First-principles data

We ran r2SCAN meta-GGA on CoNiB in Fmmm and found that its largest atomic magnetic moment is 1.48 Bohr magnetons, its net magnetization is 0.00 T, its absolute value of the spin polarization at EF is 0.00 % and its ferromagnetic stabilization energy relative to the lowest competing magnetic order is -44 meV per magnetic atom.